{"formula": "Heusler TiCu₂Al", "xc": "optB88-vdW", "D(E) averaged from about 0.2 eV below to about 0.2 eV above E_F [states/eV per atom]": 0.447, "mean Fermi speed [10⁵ m/s]": 4.734}